Q: What does PBE0-D3(BJ)//ωB97X-D3(BJ) give for the reactant complex of the gas-phase abstraction Mo((CH3)3CN)2(N(CH3)2)2 + OH → Mo(CH3C(CH2)(CH3)N)((CH3)3CN)(N(CH3)2)2 + H2O (doublet) (remark: not checked against measurements)?
A: The enthalpy relative to the separated reactants at 298 K is -149.1 kJ/mol.

Task: estimate the RPBE result for a 4-atom Mn cluster on bare β-Mo2N(001) (lowest form found, unreacted with the surface) (remark: the same calculation in r2SCAN+rVV10 missed its lab check; rests on an intact structure that is metastable against reacting with the surface).
Answer: dissociation energy for loss of one atom as an isolated adatom 0.54 eV

Q: What does DFT (PBEsol) give for a 3-atom Pd cluster on bare ZrN(100) (unreacted with the surface) (remark: the same calculation in r2SCAN+rVV10 missed its lab check; the flat form isn't level)?
A: The ΔE(upright or heaped − flat-lying) is 0.11 eV.

Task: estimate the DFT (PBEsol) result for the band of the symmetric Mo-O stretch of O bonded to Mo (one mode per cell) at the reacting site after the step Si-H* + MoO2Cl2 → Si-MoO2Cl* + HCl on (110) face of silicon with one hydrogen atom chemisorbed on each outermost atom (1.3 nm² cell) (remark: another conformer than in r2SCAN+rVV10; the product may have lower forms).
Answer: harmonic vibrational wavenumber ν̃ 991 cm-1

Task: estimate the PBEsol ΔSCF on r²SCAN+rVV10 geometries result for a C atom (bonded to H, 2 C and Ru; one of 4 alike) of intact adsorbed tricarbonyl(1,3-cyclohexadiene)ruthenium on bare Co(0001) (coverage 1.19 per nm²) (remark: its lab check passed, but had no case like this).
Answer: C 1s core-level binding energy relative to E_F (calibrated against one experimental peak) 284.13 eV

Q: What does ωB97M-V/SMD//B3LYP-D4 give for the aqueous cleavage of the Si-P bond of SiF3-PH2 (a cluster model of phosphorus-doped silicon) by F⁻ (3 further explicit waters, etchant at 1 mol/L, associative path) (remark: this method missed its lab check; the change with temperature is unreliable)?
A: The maximum Gibbs energy rise from the reactants or any minimum to a later transition state at 80 °C is 61.9 kJ/mol and the log₁₀(k_TST/s⁻¹) per bond (80 °C, [etchant] = 1 M) is 3.7.

Q: What does rev-vdW-DF2//r²SCAN+rVV10 give for a neutral Ca atom on Ga's site in clean GaN(11-20) surface (1.14 nm² cell) (remark: r2SCAN+rVV10 missed its lab check; includes a rearrangement of the surface)?
A: The segregation energy to the first atomic layer from the fifth (negative values favor segregation) is -2.31 eV.

Task: estimate the LAK on r²SCAN geometries result for heavily doped InGaZnO4 (R3m) in which 1.4×10²¹ manganese atoms per cm³ replace 11.1% of the gallium atoms (crystal with Ga and Zn in separate layers, periodic array of neutral dopants, at the undoped r2SCAN lattice, no spin-orbit coupling) (remark: not checked against measurements; one dopant per cell can't show mixed charge states).
Answer: number of free carriers each dopant contributes to the host bands 0.00

Q: What does PBE0-D3(BJ)/SMD//B3LYP-D4 give for the SiH3-SiH3 + HF reaction in water (Si–Si cleavage, cluster model of Si) (no further explicit waters, etchant at 1 mol/L, direct path with no adduct) (remark: this method missed its lab check)?
A: The maximum Gibbs energy rise from the reactants or any minimum to a later transition state at 25 °C is 184.6 kJ/mol and the log₁₀(k_TST/s⁻¹) per bond (25 °C, [etchant] = 1 M) is -19.5.

Q: What does r2SCAN meta-GGA give for an O atom (bonded to 1 In and 2 Ga; 3.71 Å from the defect) at interstitial H (charge -1; as a hydroxyl; nearest metals Zn at 2.3 Å, Zn at 2.4 Å, In at 2.5 Å, Zn at 2.7 Å and Ga at 2.8 Å) in amorphous In-Ga-Zn oxide (In:Ga:Zn = 5:1:3) (remark: such values missed their lab check; a learned potential made the glass; the structure isn't a minimum in HSE06; it may ionize in a larger cell; metals trap two of the electrons, and in HSE06 such forms are almost never as stable as charge +1; includes a lasting rearrangement of the glass; the sign means little, as η is near 1)?
A: The ¹⁷O quadrupole coupling constant (C_Q) is 4.62 MHz and the asymmetry parameter η of the electric field gradient tensor is 0.94.

Task: estimate the PBEsol on r²SCAN geometries result for an La-atom interstitial in amorphous SiCN:H film material with hydrogen concentration of 21 at.% (charge +1, Fermi level at mid-gap, mean over cells' lowest sites) (remark: not checked against measurements; the glass is a bond-switching model; the guest binds to a flaw of the glass in some cells; the glass settled further in some cells).
Answer: solution energy referenced to bulk La -3.65 eV and solution energy relative to an isolated La atom -8.40 eV

Q: What does r²SCAN+rVV10 give for wurtzite Al0.67Sc0.33N(0001) sandwiched between short-circuited Ru(0001) electrodes (8 cation planes thick, ordered alloy with zigzag chains of the rarer cation, hcp Ru strained to fit the film, abrupt single-domain model, with 1 N added for each outermost cation at its top interface, polarized toward the top interface, at the interface that the polarization points away from) (remark: not checked against measurements)?
A: The number of contacts per unit area between film N and electrode Ru atoms is 16.9 per nm², the minimum distance between N in the film and Ru in the electrode is 2.06 Å, the mean contact distance between the film's nitrogen and the electrode's ruthenium atoms is 2.28 Å, the number of contacts per unit area between film Al and electrode Ru atoms is 13.3 per nm², the minimum distance between Al in the film and Ru in the electrode is 2.68 Å and the mean contact distance between the film's aluminum and the electrode's ruthenium atoms is 2.91 Å.

Task: estimate the HSE06 hybrid DFT result for B on Si's site with added H near the SiO2/Si(001) interface, model 2 (0.6 Å into the amorphous SiO2 from interface 1) (remark: one site in one model; not checked against measurements).
Answer: energy of passivation with H2 molecules as the source or sink of atoms (E_F midway between the Si VBM and CBM, negative if exothermic) -0.80 eV

Q: What does rev-vdW-DF2 give for an ordered monolayer of the thiol C12H23F3S (R-SH → RS* + H*, R = 12,12,12-trifluorododecyl, H* on a surface anion) on uncoated rutile-phase SnO2(110) (3.11 molecules per nm², 2 per cell) (remark: not checked against measurements; sensitive to the slab's thickness)?
A: The monolayer formation energy per molecule from the uncoated substrate and the vapor (negative values favorable) is -2.74 eV and the grafting energy per unit area from the vapour onto the ungrafted surface (negative = favourable) is -8.5 eV/nm².

Q: What does LAK on r²SCAN geometries give for C-doped AlP (F-43m, 6.25% of Al sites substituted, 1.5×10²¹ cm⁻³) (periodic array of neutral dopants, at the undoped r2SCAN lattice, no spin-orbit coupling) (remark: not checked against measurements)?
A: The calculated mean in-gap impurity-band position ⟨E_IB⟩ − E_VBM (minority spin) is 2.17 eV, the calculated bottom of the in-gap minority-spin impurity band, measured from the valence band maximum is 1.93 eV, the calculated energy above E_v of the top of the minority-spin impurity band in the band gap is 2.26 eV, the band filling of the minority-spin impurity states in the gap is 3 %, the C contribution to the minority-spin impurity band in the band gap is 22 % and the total projected weight on C's neighbors of the in-gap impurity states in the minority spin channel is 40 %.

Task: estimate the HSE06 on r²SCAN geometries result for an O atom (neighbours Ga at 1.81 Å (which has 4 O), In at 2.07 Å (5 O), In at 2.14 Å (4 O); 4.47 Å from the defect) at an O vacancy holding one H (charge 0; as H on metal; the missing O was bonded to 2 In and 1 Zn; nearest metals In at 2.0 Å, Zn at 2.1 Å, In at 2.6 Å, Ga at 3.2 Å and Ga at 3.3 Å) in a-InGaZnO4 (cooling rate 270 K/ps) (remark: a learned potential made the glass; it may ionize in a larger cell; this form is never the stable one in HSE06).
Answer: atomic s spin population ρ_s in the PAW sphere 0.008 electrons and on-site p spin magnetisation within the PAW radius 0.034 electrons

Q: What does rev-vdW-DF2 with HSE06 band edges give for Gd_{Zn} in zinc blende ZnSe [F-43m] (with the pure elements as reservoirs) (remark: the guest's 4f shell is frozen; not checked against measurements)?
A: The formation energy with the Fermi level at midgap is -1.39 eV and the lowest-formation-energy charge state at midgap is 1 e.

Task: estimate the ωB97M-V//r²SCAN+rVV10 result for the reaction HfH3* + F* + SiH4(g) → HfH4* + SiH3F(g) at the added Hf atom (originally bonded to 6 F) on HfF4(100) with one added HfF4 unit (1.52 nm² cell) (remark: not checked against measurements).
Answer: ΔE of ligand uptake 0.35 eV

Q: What does HSE06-D3(BJ)//r²SCAN+rVV10 give for the reaction Ca* + TMEDA(g) → Ca(TMEDA)* (TMEDA = tetramethylethylenediamine) at a top Ca atom (originally bonded to 7 F) on CaF2(111) slab (1.52 nm² cell) (remark: not checked against measurements)?
A: The ΔE of ligand uptake is -1.07 eV.

Q: What does rev-vdW-DF2 give for the band of the Mo-O stretch of O bonded to Mo (one mode per cell) at the reacting site after the step MoO2Cl* → MoO2* + Cl* (earlier: MoO2Cl2 dissociates at its bond to Cl) on uncovered (111) face of iridium (1.0 nm² cell) (remark: not checked against measurements; the product may have lower forms)?
A: The infrared intensity I_⊥ (per cell, field perpendicular to the surface plane) is 76 km/mol.

Q: What does HSE06 hybrid DFT give for Sc_{Bi} in rhombohedral bismuth selenide (remark: this method missed its lab check)?
A: The only stable charge state is 0.00 e.

Q: What does r2SCAN meta-GGA give for B on Si's site next to C on Si's site in 4H-SiC [P63mc] (4H polytype, charge 0, C1 symmetry, local vibrational mode: the 4th highest of 5 found about its light atoms, in a phonon gap) (remark: its lab check passed, but had no case like this; further local modes may be missing)?
A: The harmonic isotope shift ν(¹³C) − ν(¹²C) for substitution of the defect C atom is -3.1 cm-1.

Q: What does r²SCAN-D4//ωB97X-D3(BJ) give for the gas-phase ligand exchange TaH2(CH3)Cl2 + AlH3 → TaH3Cl2 + AlH2(CH3) (remark: not checked against measurements)?
A: The enthalpy of reaction at 298 K is 1.8 kJ/mol.

Task: estimate the r2SCAN meta-GGA result for an O atom (bonded to 1 Ga and 3 Zn; 3.88 Å from the defect) at an O vacancy holding one H (charge +1; as H on metal; the missing O was bonded to 4 Zn; nearest metals Zn at 1.8 Å, Zn at 2.1 Å, Zn at 2.7 Å, Zn at 2.8 Å and Ga at 3.5 Å) in amorphous In-Ga-Zn oxide (In:Ga:Zn = 1:3:6) (remark: not checked against measurements; a learned potential made the glass; without the cell's charged background, about 0.2 eV higher per unit of positive charge; with the core hole its sign may differ).
Answer: initial-state O 1s binding energy relative to the average for oxygen in the defect-free film 0.41 eV and ΔE_B(O 1s, initial state) with respect to the same site in the defect-free cell 0.02 eV

Q: What does ωB97M-V//ωB97X-D3(BJ) give for dissociative electron capture by gaseous MgCl(NiPr2) to give Mg(NiPr2)⁻ and atomic chlorine (remark: not checked against measurements)?
A: The thermodynamic energy threshold E_thr at 0 K is 3.97 eV.

Task: estimate the r²SCAN+rVV10 result for Al,Ti-codoped m-Hf0.5Zr0.5O2 (P21/c), 6.25% Al and 3.12% Ti per cation site, compensating V_O on 1.56% of O sites (stress-free, one quasi-random Zr15Hf14Al2TiO63 cell).
Answer: unit-cell angle β 99.2 degrees and V per cation 34.36 Å3

Q: What does HSE06 hybrid DFT give for the Lu_{Hf}–V_{O} complex in monoclinic hafnium oxide (on the O site with 3 Hf neighbours at a mean 2.08 Å, net spin 0 μB at charge -1 and 1 μB at charge -2) (remark: the pair isn't bound at some charges; the host also self-traps holes; such energies were too low in their lab check)?
A: The vertical luminescence energy for valence-band hole capture, initial defect charge -2 is 4.79 eV.

Q: What does PBE0-D4//rev-vdW-DF2 give for solid Al2(tBu)4(C2H5N2)(NH2) (C2H5N2 has SMILES C=N[N-]C) (molecular crystal, space group P21/c, 4 formula units per primitive cell) (remark: the same calculation in rev-vdW-DF2 missed its lab check on differences between like compounds)?
A: The electronic sublimation energy (no vibrational corrections) is 102.0 kJ/mol, the sublimation enthalpy at 298 K from the static energy with a −2RT correction is 97.1 kJ/mol and the static sublimation energy (D4 dispersion term only) is 121.2 kJ/mol.

Q: What does DFT-LDA give for polar o-phase Hf0.5Zr0.5O2 (Pca21, No. 29) with Se at an anion-site fraction of 6.25% (stress-free, one quasi-random Hf16Zr16O60Se4 cell, uniform polarization reversal with oxygen crossing the cation planes, through Pbcm) (remark: not checked against measurements)?
A: The ferroelectric switching barrier is 56.4 meV per formula unit, the energy of the switched state referenced to the as-built state, dopants staying on the same sites is 10.1 meV per formula unit and the spontaneous polarization P_s (half the switched charge along c) is 52.3 μC/cm2.

Q: What does r2SCAN meta-GGA give for Be_{i} migration in orthorhombic TiSi (titanium monosilicide) [Pnma] (axes b < c < a)?
A: The net atomic charge of Be from Bader analysis, lowest-energy state is 0.93 e, the magnetic moment of the beryllium atom in the minimum-energy configuration is 0 μB, the ground-state relaxation volume is 7.8 Å3, the shortest Be–Ti interatomic distance in the most stable configuration is 2.23 Å and the shortest Be–Si interatomic distance in the most stable configuration is 2.23 Å.

Q: What does PBE0-D3(BJ)/SMD//B3LYP-D4 give for Si–N bond scission by aqueous HF/H3PO4 in the SiN_x model cluster Si(NH2)(OH)2-NH2 (3 further explicit waters, etchant at 1 mol/L, its parts already together, associative path) (remark: this method missed its lab check)?
A: The Gibbs energy of the third reaction intermediate (adduct) minus the summed Gibbs energies of the individual reactants at 25 °C is -84.9 kJ/mol, the TS4 Gibbs energy ΔG referenced to the separate reactants at 25 °C (Si–N bond rupture) is -38.8 kJ/mol and the ΔG_PC relative to isolated reactants (T = 25 °C) is -113.5 kJ/mol.

Q: What does DFT (PBEsol) give for the band of the symmetric C-H stretch of CH3 bonded to Si (2 modes per cell) at the reacting site after the step O-H* + SiMe3(OEt) → O-SiMe2(OEt)* + CH4 on low-cristobalite SiO2(101) (single-silanol coverage: 4.9 nm⁻²) (1.6 nm² cell) (remark: such values missed their lab check in r2SCAN+rVV10; the product may have lower forms)?
A: The ω_harm (intensity-weighted mean) is 2952 cm-1.